Calculated properties

According to HSE, Au on Ga's site in wurtzite GaN [P63mc] (charge 0, spin 1, about Cs symmetry, nucleus: Ga with 4 N at 1.94 to 1.95 Å, 3.24 Å from the atom with the most spin, mean of 2 alike) (remark: the ground state is unsure) has a quadrupole coupling eQVzz/h of ⁶⁹Ga of 6.89 MHz, a field-gradient asymmetry η of 0.29, a net spin on the atom (in its Voronoi cell) of -0.001 electrons, a net s spin on the atom (in its PAW sphere) of -0.003 electrons, a net p spin on the atom (in its PAW sphere) of -0.004 electrons and a net d spin on the atom (in its PAW sphere) of 0.005 electrons.

At the HSE level, the iron-carbon pair (Fe_Ga–C_O) in monoclinic Ga2O3 (charge +1, spin 2, on the Ga site with 6 O at a mean 2.00 Å and the O site with 3 Ga at a mean 1.87 Å, about Cs symmetry, nucleus: Ga with 3 O at 1.83 to 1.90 Å and 1 C at 1.99 Å, 3.32 Å from the atom with the most spin, mean of 2 alike) (remark: may be spin-contaminated) shows a quadrupole coupling eQVzz/h of ⁶⁹Ga of -29.3 MHz, a field-gradient asymmetry η of 0.68, a net spin on the atom (in its Voronoi cell) of -0.007 electrons, a net s spin on the atom (in its PAW sphere) of 0.002 electrons, a net p spin on the atom (in its PAW sphere) of -0.001 electrons and a net d spin on the atom (in its PAW sphere) of -0.005 electrons.